{"compound": "RuAl", "space_group": "No. 221", "system": "chemical (antisite) disorder, long-range order parameter S = 0.75, with 1 fully ordered and 0 fully disordered", "method": "DFT-PBEsol", "typical Al–Al NN distance [Å]": 2.71, "typical nearest-neighbor distance from Al to Ru [Å]": 2.53, "typical Ru–Ru NN distance [Å]": 2.65}